Relaxed structures from a DFT study of interstitial H near the interface of SiO2 on Si(001)

They can include metastable forms and reference structures, such as a clean host or a free molecule. Learned potentials proposed many of the starting structures, and made any amorphous part.

A periodic cell (H7O86Si166, charge -1), relaxed in r2SCAN:
259
Lattice="12.1738 0 0 0 12.1738 0 -0.3008 0.1299 29.8115" pbc="T T T"
O 5.955 6.079 0.083
Si 9.348 11.247 0.095
O 3.82 1.407 0.168
Si 2.454 8.937 0.37
Si 2.272 0.933 0.504
O 10.41 10.086 0.455
Si 5.304 1.95 0.631
Si 4.464 5.56 0.613
Si 11.721 7.672 0.632
Si 7.105 10.566 0.611
Si 11.907 3.918 0.704
Si 7.445 6.616 0.658
Si 9.556 3.289 0.858
O 9.872 0.295 1.005
Si 2.329 10.986 1.639
Si 3.51 7.346 1.808
Si 6.113 0.103 1.88
Si 1.118 2.441 1.916
Si 7.192 8.591 1.915
Si 10.9 9.438 1.903
Si 4.821 3.742 2.034
Si 8.406 4.965 2.014
Si 12.1 5.865 1.977
Si 9.657 1.405 2.192
Si 0.515 10.429 3.13
Si 4.173 11.577 3.109
Si 1.76 6.649 3.246
Si 5.315 8.019 3.223
Si 2.918 3.15 3.284
Si 9.03 9.104 3.309
Si 7.795 0.706 3.404
Si 11.579 1.796 3.419
Si 6.633 4.291 3.387
Si 10.237 5.561 3.367
Si 3.537 1.23 4.533
Si 1.115 8.564 4.518
Si 5.982 6.188 4.62
Si 4.743 9.822 4.601
Si 8.428 10.977 4.642
Si 10.868 3.688 4.671
Si 2.362 4.924 4.701
Si 9.641 7.354 4.737
Si 12.119 12.121 4.691
Si 7.192 2.492 4.766
Si 2.919 9.174 5.947
Si 1.771 0.622 5.99
Si 5.318 1.847 5.998
Si 0.513 4.318 6.022
Si 4.193 5.542 6.022
Si 7.789 6.75 6.037
Si 11.511 7.987 5.995
Si 6.582 10.386 5.988
Si 10.25 11.572 6.016
Si 9.053 3.086 6.055
Si 1.133 2.467 7.343
Si 5.97 0.036 7.357
Si 9.656 1.242 7.372
Si 4.764 3.689 7.363
Si 8.416 4.918 7.39
Si 12.09 6.15 7.366
Si 3.554 7.372 7.356
Si 7.189 8.576 7.386
Si 10.862 9.773 7.391
Si 2.343 10.981 7.359
Si 7.807 0.658 8.71
Si 11.482 1.872 8.715
Si 2.942 3.093 8.72
Si 6.587 4.29 8.738
Si 10.257 5.54 8.724
Si 1.737 6.744 8.727
Si 5.372 7.96 8.749
Si 9.025 9.165 8.747
Si 0.511 10.411 8.732
Si 4.156 11.589 8.728
Si -0.095 0.07 10.093
Si 3.542 1.26 10.075
Si 7.216 2.477 10.094
Si 10.884 3.706 10.077
Si 2.355 4.915 10.091
Si 5.969 6.113 10.112
Si 9.621 7.325 10.108
Si 1.101 8.569 10.071
Si 4.769 9.787 10.103
Si 8.416 11.019 10.077
Si 5.372 1.865 11.427
Si 9.052 3.118 11.441
Si 0.546 4.293 11.45
Si 11.456 7.948 11.439
Si 2.924 9.163 11.422
Si 6.596 10.425 11.448
Si 10.237 11.649 11.433
Si 1.72 0.677 11.463
Si 4.149 5.515 11.501
Si 7.8 6.702 11.482
Si 10.809 9.795 12.749
Si 5.979 0.079 12.821
Si 9.656 1.314 12.809
Si 4.776 3.654 12.831
Si -0.058 6.119 12.786
Si 3.507 7.373 12.829
Si 7.182 8.575 12.766
Si 2.307 10.982 12.757
Si 1.154 2.497 12.875
Si 8.436 4.884 12.882
Si 5.356 8.016 14.125
Si 8.979 9.226 14.115
Si 0.471 10.345 14.08
Si 4.115 11.589 14.116
Si 7.812 0.776 14.167
Si 11.465 1.917 14.206
Si 6.571 4.239 14.231
Si 10.335 5.531 14.169
Si 1.708 6.719 14.225
Si 3.007 3.037 14.271
Si 5.963 6.18 15.406
Si 9.728 7.429 15.424
Si 8.343 11.088 15.446
Si -0.125 12.168 15.421
Si 1.023 8.562 15.543
Si 4.76 9.818 15.519
Si 3.554 1.134 15.622
Si 10.885 3.731 15.627
Si 2.463 4.92 15.581
Si 7.13 2.437 15.746
Si 7.908 6.649 16.581
Si 10.263 11.434 16.731
Si 1.75 0.115 16.817
Si 2.821 9.362 16.776
Si 6.396 10.981 16.78
Si 8.855 3.622 16.909
Si 0.635 4.343 16.916
Si 4.309 5.583 16.927
Si 11.253 8.452 16.93
Si 5.498 1.117 16.999
O 8.283 5.145 17.103
O 10.722 9.955 17.264
O 2.31 10.828 17.291
H 4.798 4.336 17.592
O 0.293 5.755 17.634
O 7.779 7.728 17.787
H 10.023 0.149 17.899
O 1.005 3.317 18.123
O 3.06 8.401 18.073
O 1.235 0.739 18.23
O 6.812 10.22 18.18
O 11.375 7.854 18.444
O 9.159 3.222 18.459
Si 4.13 7.264 18.582
Si 6.965 8.711 18.775
Si 11.717 6.353 18.944
O 5.489 8.095 18.918
Si 1.509 2.098 19.052
Si 4.557 1.417 19.214
O 10.335 5.553 19.172
O 3.116 2.21 19.276
Si 9.502 4.258 19.686
O 4.327 12.058 19.723
O 3.655 6.504 19.892
O 7.835 8.804 20.119
O 5.554 2.195 20.22
O 0.523 6.31 20.201
O 0.624 2.045 20.405
O 8.162 4.784 20.392
O 10.52 3.422 20.599
H 2.514 10.564 20.654
O 5.737 5.803 20.994
Si 3.718 11.295 21.041
O 10.483 0.838 21.092
O 7.916 1.464 21.082
Si 11.379 2.201 21.177
O 8.597 11.099 21.153
Si 6.498 2.097 21.538
Si 7.02 5.064 21.54
Si 4.131 6.457 21.49
Si 8.294 9.539 21.484
Si 9.008 0.404 21.631
Si 0.966 6.7 21.723
O 4.858 10.338 21.662
O 2.487 7.119 21.901
O 6.687 3.572 22.149
O 9.665 8.929 22.071
O 3.365 0.253 22.157
O -0.154 7.79 22.206
O 4.873 7.769 22.171
O 3.832 5.073 22.362
O 7.083 9.329 22.53
O 0.666 5.378 22.647
Si 5.461 9.175 22.609
O 5.82 1.124 22.658
O 11.652 2.572 22.729
O 7.728 5.926 22.748
Si 10.73 8.223 23.06
O 8.963 0.473 23.25
Si 4.29 1.067 23.207
O 9.876 4.516 23.153
H 2.27 9.213 23.204
O 3.738 2.57 23.265
H 2.108 9.88 23.493
Si 3.746 4.133 23.636
Si 8.972 5.718 23.746
Si 10.878 3.461 23.843
O 9.933 7.021 23.826
Si 0.973 5.155 24.21
O 11.285 9.231 24.212
O 5.125 9.429 24.195
O 2.359 4.383 24.447
O 11.247 0.238 24.457
Si 9.776 0.895 24.564
O 4.221 0.334 24.663
O 9.952 2.486 24.74
O 4.954 4.429 24.699
O -0.225 4.221 24.791
O 1.646 11.984 24.941
O 1.019 6.578 24.985
O 4.832 7.015 25.086
O 8.46 5.292 25.23
Si 5.464 8.46 25.44
Si 0.176 12.161 25.595
O 7.081 8.406 25.677
Si 3.048 12.216 25.732
Si 4.931 5.584 25.824
Si 11.158 9.388 25.816
O 9.013 0.371 25.866
O 9.569 9.414 26.103
O 11.891 10.764 26.316
Si 1.066 7.321 26.414
O 2.244 8.436 26.436
O 0.293 1.325 26.547
O 11.842 8.131 26.601
Si 8.067 9.245 26.645
O 2.898 1.34 26.708
Si 7.78 5.105 26.672
O 6.275 5.684 26.709
O 3.24 10.937 26.697
O 3.676 5.306 26.79
O 7.412 10.72 26.837
O 4.794 8.923 26.851
O 7.549 3.556 27.101
Si 3.288 9.405 27.197
Si 8.233 12.074 27.166
Si 1.555 1.913 27.42
O 1.771 3.528 27.594
O 1.33 6.171 27.553
O 7.245 1.046 27.72
Si 2.457 5.006 27.787
O 8.714 5.891 27.752
O 8.186 8.503 28.078
Si 7.297 2.542 28.33
O 9.29 11.738 28.347
Si 8.73 7.15 28.794
O 2.987 9.316 28.793
O 1.264 1.207 28.857
H -0.164 4.301 29.11
O 5.896 2.658 29.174
H 6.013 10.478 29.182
O 8.553 2.799 29.314
O 3.112 5.166 29.271
O 10.262 7.396 29.332
O 0.652 8.451 29.808

A periodic cell (H7O86Si166, net moment 1 μB), relaxed in r2SCAN:
259
Lattice="12.1738 0 0 0 12.1738 0 -0.3008 0.1299 29.8115" pbc="T T T"
O 0.975 8.323 0
O 5.978 6.067 0.103
Si 9.365 11.249 0.102
O 3.818 1.381 0.212
Si 2.47 8.947 0.405
Si 2.266 0.922 0.54
O 10.427 10.094 0.478
Si 4.486 5.553 0.634
Si 11.733 7.677 0.63
Si 7.122 10.561 0.626
Si 5.295 1.915 0.701
Si 11.916 3.906 0.733
Si 7.464 6.616 0.677
Si 9.567 3.284 0.893
O 9.878 0.311 0.998
Si 2.328 10.978 1.681
Si 3.525 7.337 1.827
Si 6.12 0.072 1.925
Si 7.209 8.586 1.936
Si 10.914 9.431 1.922
Si 1.122 2.43 1.951
Si 8.42 4.963 2.037
Si 12.108 5.867 1.982
Si 4.824 3.733 2.066
Si 9.667 1.391 2.214
Si 4.18 11.551 3.148
Si 5.332 8.002 3.245
Si 0.522 10.409 3.166
Si 2.926 3.133 3.317
Si 1.772 6.633 3.262
Si 9.049 9.085 3.332
Si 7.813 0.679 3.433
Si 11.588 1.771 3.447
Si 6.648 4.277 3.408
Si 10.256 5.547 3.389
Si 1.131 8.54 4.548
Si 3.553 1.211 4.564
Si 6 6.17 4.645
Si 4.756 9.794 4.633
Si 10.886 3.667 4.694
Si 2.372 4.909 4.726
Si 8.449 10.952 4.671
Si -0.042 12.1 4.724
Si 7.211 2.472 4.786
Si 9.66 7.334 4.763
Si 1.787 0.597 6.019
Si 5.341 1.822 6.021
Si 4.21 5.518 6.043
Si 11.529 7.958 6.026
Si 2.935 9.144 5.98
Si 6.601 10.356 6.013
Si 10.268 11.544 6.049
Si 9.073 3.059 6.076
Si 0.53 4.292 6.051
Si 7.809 6.723 6.063
Si 9.675 1.216 7.399
Si 1.153 2.44 7.374
Si 4.787 3.663 7.385
Si 8.44 4.886 7.413
Si -0.067 6.119 7.398
Si 3.572 7.34 7.386
Si 7.211 8.547 7.413
Si 10.885 9.743 7.423
Si 2.363 10.955 7.386
Si 5.991 12.181 7.38
Si 7.828 0.619 8.735
Si 11.501 1.839 8.745
Si 2.971 3.059 8.746
Si 6.615 4.251 8.759
Si 10.277 5.501 8.757
Si 1.76 6.705 8.758
Si 5.395 7.926 8.773
Si 9.049 9.13 8.778
Si 0.536 10.38 8.764
Si 4.179 11.562 8.753
Si 3.577 1.232 10.108
Si 7.238 2.433 10.12
Si 10.902 3.667 10.115
Si 2.38 4.872 10.122
Si 6.002 6.074 10.127
Si 9.643 7.287 10.138
Si 1.13 8.533 10.096
Si 4.791 9.756 10.122
Si 8.443 10.983 10.108
Si -0.069 12.213 10.124
Si 2.953 9.125 11.447
Si 1.753 0.65 11.487
Si 5.408 1.825 11.474
Si 9.068 3.06 11.474
Si 0.573 4.239 11.484
Si 4.192 5.466 11.514
Si 7.822 6.663 11.513
Si 11.486 7.905 11.46
Si 6.615 10.387 11.47
Si 10.266 11.612 11.467
Si -0.022 6.075 12.804
Si 3.564 7.324 12.831
Si 7.195 8.54 12.792
Si 10.84 9.747 12.769
Si 2.337 10.954 12.773
Si 9.688 1.268 12.859
Si 1.18 2.448 12.925
Si 4.811 3.621 12.873
Si 8.44 4.828 12.903
Si 6.023 12.204 12.863
Si 8.999 9.188 14.123
Si 0.505 10.308 14.091
Si 4.146 11.542 14.138
Si 7.861 0.7 14.228
Si 10.358 5.444 14.152
Si 1.783 6.649 14.213
Si 5.381 7.968 14.171
Si 11.505 1.835 14.272
Si 3.046 2.994 14.311
Si 6.592 4.205 14.298
Si 9.709 7.344 15.361
Si 5.99 6.157 15.499
Si 1.135 8.514 15.489
Si 8.418 11.004 15.526
Si -0.129 12.054 15.505
Si 3.591 1.082 15.642
Si 2.504 4.881 15.625
Si 4.782 9.776 15.558
Si 10.925 3.69 15.651
Si 7.175 2.385 15.787
Si 7.954 6.611 16.66
Si 11.312 8.381 16.664
Si 1.774 0.088 16.831
Si 2.848 9.352 16.836
Si 6.437 10.925 16.8
Si 8.906 3.578 16.929
Si 0.658 4.366 16.949
Si 10.176 11.73 16.909
Si 5.54 1.048 17.016
Si 4.318 5.563 17.027
O 8.304 5.093 17.159
H 9.791 0.954 17.259
O 2.321 10.806 17.361
O 0.34 5.828 17.607
H 4.809 4.339 17.73
O 7.872 7.686 17.888
O 1.268 0.797 18.207
O 1.029 3.398 18.214
O 3.083 8.415 18.173
O 6.829 10.177 18.222
O 11.322 7.981 18.279
O 10.364 11.06 18.399
O 9.29 3.198 18.476
H 10.622 10.14 18.509
Si 4.152 7.286 18.666
Si 11.683 6.487 18.827
Si 7.03 8.69 18.831
O 5.558 8.039 18.983
Si 1.58 2.13 19.05
O 10.342 5.632 19.065
Si 4.597 1.37 19.211
O 3.193 2.225 19.232
Si 9.702 4.258 19.638
O 4.309 12.049 19.818
O 0.436 6.538 20.13
O 3.705 6.715 20.14
O 5.598 2.171 20.204
O 7.856 8.835 20.213
O 0.791 2.015 20.46
O 10.831 3.539 20.511
O 8.416 4.681 20.489
H 2.11 11.038 20.586
O 6.067 5.737 20.807
O 10.566 0.963 21.109
O 7.972 1.484 21.058
Si 3.44 11.413 21.058
Si 11.54 2.264 21.183
H 2.401 8.127 21.159
O 8.733 11.171 21.159
Si 4.696 6.369 21.395
Si 6.535 2.052 21.517
Si 8.113 9.73 21.542
Si 9.107 0.487 21.636
Si 7.26 4.95 21.556
Si 0.542 7.035 21.663
O 4.172 10.108 21.678
O 1.724 8.119 21.841
O 6.722 3.535 22.138
O 11.306 7.712 22.052
O 3.329 0.365 22.218
O 5.05 7.719 22.197
O 3.999 5.252 22.324
O 6.693 9.861 22.289
O 5.847 1.092 22.638
O 0.772 5.731 22.599
O 9.154 9.045 22.552
Si 5.217 9.28 22.582
O 11.772 2.679 22.731
O 7.746 5.869 22.8
Si 4.324 1.149 23.216
O 3.878 2.696 23.18
O 9.932 4.575 23.198
Si 10.373 8.263 23.237
O 9.032 0.605 23.253
Si 3.86 4.245 23.582
Si 10.988 3.54 23.856
Si 8.942 5.666 23.872
Si 1.063 5.355 24.141
O 9.749 7.042 24.109
O 11.272 9.177 24.233
O 4.98 9.445 24.185
O 2.432 4.532 24.268
O 11.293 0.251 24.459
Si 9.849 0.963 24.59
O 4.242 0.461 24.687
O -0.112 4.391 24.713
O 5.029 4.519 24.678
O 10.115 2.546 24.781
O 1.14 6.713 24.998
O 1.693 12 24.97
O 4.799 7.062 25.121
O 8.388 5.122 25.279
Si 5.43 8.516 25.441
O 7.057 8.499 25.596
Si 0.214 12.172 25.608
Si 3.084 0.112 25.765
Si 11.17 9.397 25.844
O 9.053 0.452 25.88
Si 4.937 5.631 25.852
O 9.579 9.433 26.108
O -0.256 10.771 26.31
Si 1.116 7.395 26.462
O 2.259 8.54 26.498
O 0.309 1.334 26.564
O 11.861 8.151 26.635
Si 8.06 9.269 26.62
O 2.907 1.408 26.731
Si 7.739 5.081 26.75
O 6.271 5.755 26.746
O 3.312 11.019 26.739
O 3.667 5.264 26.759
O 7.444 10.757 26.809
O 4.818 8.983 26.87
O 7.443 3.559 27.187
Si 8.275 12.098 27.172
Si 3.325 9.489 27.255
Si 1.553 1.939 27.457
O 1.743 3.56 27.613
O 1.374 6.217 27.565
O 7.271 1.038 27.753
Si 2.467 5.019 27.802
O 8.722 5.878 27.767
O 8.154 8.473 28.023
O 9.322 11.724 28.347
Si 7.283 2.517 28.403
Si 8.733 7.158 28.794
O 3.026 9.38 28.845
O 1.27 1.217 28.883
H -0.159 4.274 29.135
O 5.893 2.607 29.246
H 6.031 10.471 29.198
O 8.563 2.799 29.343
O 3.151 5.172 29.267
O 10.266 7.429 29.319

A periodic cell (H7O86Si166, net moment 1 μB), relaxed in r2SCAN:
259
Lattice="12.1738 0 0 0 12.1738 0 -0.3008 0.1299 29.8115" pbc="T T T"
O 5.981 6.07 0.097
Si 9.365 11.25 0.109
O 3.815 1.389 0.203
Si 2.468 8.949 0.406
Si 2.266 0.924 0.539
O 10.425 10.091 0.474
Si 4.493 5.554 0.638
Si 11.735 7.678 0.629
Si 7.12 10.567 0.627
Si 5.293 1.921 0.696
Si 11.915 3.908 0.728
Si 7.467 6.617 0.674
Si 9.566 3.286 0.888
O 9.885 0.31 1.002
Si 2.329 10.982 1.679
Si 3.526 7.34 1.824
Si 6.119 0.08 1.922
Si 1.122 2.435 1.948
Si 7.209 8.59 1.93
Si 10.915 9.433 1.92
Si 8.42 4.965 2.034
Si 12.109 5.868 1.978
Si 4.827 3.736 2.068
Si 9.667 1.396 2.213
Si 4.179 11.56 3.144
Si 5.332 8.009 3.239
Si 0.521 10.417 3.162
Si 2.925 3.141 3.313
Si 1.77 6.64 3.257
Si 9.046 9.094 3.328
Si 7.811 0.689 3.43
Si 11.586 1.783 3.445
Si 6.649 4.284 3.408
Si 10.256 5.555 3.384
Si 1.13 8.549 4.542
Si 3.551 1.22 4.561
Si 5.999 6.179 4.642
Si 4.757 9.804 4.628
Si 10.883 3.678 4.691
Si 2.37 4.918 4.722
Si 8.447 10.962 4.668
Si -0.044 12.111 4.72
Si 7.21 2.482 4.787
Si 9.658 7.343 4.757
Si 1.784 0.611 6.016
Si 5.337 1.834 6.019
Si 0.527 4.306 6.047
Si 4.207 5.529 6.038
Si 11.527 7.971 6.018
Si 2.936 9.157 5.972
Si 6.599 10.368 6.01
Si 10.266 11.557 6.046
Si 9.071 3.072 6.077
Si 7.807 6.735 6.058
Si 9.673 1.229 7.398
Si 1.148 2.456 7.368
Si 4.781 3.676 7.378
Si 8.434 4.902 7.411
Si -0.069 6.136 7.391
Si 3.572 7.354 7.375
Si 7.208 8.559 7.405
Si 10.883 9.756 7.418
Si 2.363 10.967 7.377
Si 5.99 12.195 7.375
Si 7.825 0.638 8.733
Si 11.498 1.858 8.745
Si 2.962 3.079 8.74
Si 1.758 6.726 8.747
Si 4.176 11.575 8.745
Si 6.605 4.27 8.755
Si 10.274 5.52 8.75
Si 5.393 7.938 8.764
Si 9.045 9.145 8.771
Si 0.536 10.395 8.757
Si -0.069 0.054 10.118
Si 3.568 1.248 10.095
Si 7.236 2.456 10.117
Si 10.9 3.692 10.11
Si 2.376 4.9 10.114
Si 5.991 6.09 10.131
Si 9.639 7.304 10.134
Si 1.129 8.55 10.093
Si 4.788 9.766 10.115
Si 8.438 10.996 10.101
Si 2.955 9.137 11.443
Si 1.753 0.664 11.481
Si 5.396 1.847 11.453
Si 9.063 3.099 11.468
Si 0.571 4.273 11.474
Si 4.176 5.492 11.52
Si 7.815 6.676 11.505
Si 11.482 7.925 11.452
Si 6.61 10.399 11.46
Si 10.262 11.628 11.453
Si 9.684 1.294 12.83
Si -0.029 6.103 12.809
Si 7.181 8.546 12.781
Si 10.834 9.767 12.762
Si 2.343 10.964 12.766
Si 6.002 12.224 12.832
Si 1.189 2.481 12.898
Si 4.809 3.639 12.855
Si 8.445 4.864 12.916
Si 3.542 7.346 12.851
Si 8.991 9.201 14.111
Si 0.499 10.326 14.086
Si 4.146 11.555 14.139
Si 7.836 0.749 14.179
Si 11.496 1.901 14.229
Si 10.362 5.502 14.184
Si 1.75 6.684 14.248
Si 5.376 7.978 14.177
Si 3.051 3.012 14.298
Si 6.583 4.223 14.287
Si 9.7 7.395 15.418
Si 8.354 11.045 15.445
Si -0.079 12.146 15.427
Si 5.982 6.162 15.503
Si 1.093 8.556 15.54
Si 3.597 1.102 15.641
Si 10.926 3.715 15.65
Si 2.509 4.891 15.618
Si 4.779 9.787 15.563
Si 7.164 2.394 15.767
Si 7.942 6.591 16.673
Si 10.247 11.537 16.678
Si 1.787 0.106 16.828
Si 11.299 8.374 16.807
Si 2.845 9.366 16.846
Si 6.433 10.934 16.805
Si 8.898 3.564 16.904
Si 0.682 4.331 16.937
Si 5.545 1.054 17.016
Si 4.312 5.572 17.034
O 8.304 5.076 17.177
O 10.744 9.978 17.422
O 2.308 10.819 17.371
O 0.39 5.794 17.612
H 4.804 4.355 17.749
H 10.038 0.126 17.938
O 7.863 7.645 17.924
O 1.247 0.779 18.214
O 1.035 3.374 18.219
O 3.071 8.428 18.186
O 6.892 10.169 18.204
O 9.266 3.116 18.443
O 11.349 7.866 18.375
H 10.674 9.923 18.391
Si 4.144 7.299 18.671
Si 7.028 8.68 18.834
Si 11.716 6.36 18.858
O 10.369 5.508 19.029
O 5.542 8.073 18.986
Si 1.581 2.108 19.058
Si 4.607 1.354 19.211
O 3.193 2.194 19.245
Si 9.679 4.167 19.613
O 4.33 12.027 19.813
O 5.612 2.15 20.207
O 0.437 6.383 20.179
O 3.711 6.724 20.152
O 7.858 8.82 20.215
O 8.397 4.639 20.446
O 0.791 1.988 20.468
O 10.78 3.447 20.516
H 2.13 11.022 20.585
O 6.064 5.717 20.803
O 10.588 0.891 21.123
O 7.991 1.465 21.07
H 2.425 7.984 21.14
O 8.748 11.145 21.115
Si 3.46 11.398 21.055
Si 11.54 2.214 21.197
Si 4.705 6.36 21.403
Si 6.548 2.033 21.521
Si 7.266 4.927 21.538
Si 8.123 9.711 21.544
Si 9.112 0.451 21.645
Si 0.543 6.966 21.681
O 4.196 10.098 21.679
O 1.725 8.058 21.798
O 11.319 7.681 22.048
O 6.735 3.517 22.138
O 3.345 0.357 22.209
O 5.078 7.709 22.2
O 3.998 5.252 22.336
O 6.714 9.853 22.304
O 9.186 9.043 22.539
O 5.862 1.073 22.641
O 0.763 5.687 22.645
Si 5.233 9.271 22.589
O 11.771 2.648 22.737
O 7.773 5.852 22.768
Si 4.335 1.139 23.214
O 3.9 2.688 23.169
O 9.955 4.567 23.201
Si 10.391 8.245 23.235
O 9.029 0.539 23.259
Si 3.869 4.234 23.59
Si 10.988 3.512 23.862
Si 8.95 5.652 23.864
O 9.749 7.033 24.103
Si 1.065 5.311 24.182
O 11.291 9.155 24.231
O 4.986 9.438 24.188
O 2.44 4.495 24.285
O 11.295 0.239 24.459
Si 9.843 0.932 24.593
O 4.245 0.453 24.684
O -0.107 4.334 24.742
O 5.035 4.511 24.684
O 10.085 2.521 24.759
O 1.137 6.672 25.031
O 1.696 11.994 24.962
O 4.806 7.054 25.117
O 8.379 5.115 25.265
Si 5.435 8.507 25.445
O 7.062 8.492 25.593
Si 0.219 12.164 25.607
Si 11.177 9.385 25.843
Si 3.085 12.277 25.762
O 9.053 0.431 25.884
Si 4.939 5.626 25.857
O 9.583 9.429 26.092
O -0.248 10.759 26.305
Si 1.116 7.38 26.483
O 2.261 8.525 26.498
O 0.313 1.327 26.558
O 11.862 8.141 26.64
Si 8.067 9.262 26.617
O 2.909 1.398 26.728
Si 7.742 5.076 26.745
O 6.274 5.751 26.748
O 3.313 11.005 26.727
O 3.663 5.268 26.758
O 7.445 10.747 26.81
O 4.819 8.972 26.872
O 7.447 3.554 27.178
Si 8.27 12.09 27.18
Si 3.325 9.479 27.255
Si 1.557 1.933 27.456
O 1.75 3.554 27.608
O 1.376 6.211 27.593
O 7.266 1.036 27.747
Si 2.472 5.012 27.813
O 8.729 5.874 27.754
O 8.165 8.467 28.017
Si 7.281 2.515 28.399
O 9.32 11.724 28.351
Si 8.739 7.151 28.791
O 3.025 9.38 28.842
O 1.27 1.212 28.88
H -0.159 4.275 29.13
O 5.889 2.61 29.235
H 6.035 10.482 29.193
O 8.56 2.797 29.338
O 3.163 5.157 29.271
O 10.271 7.425 29.314
O 0.673 8.456 29.805
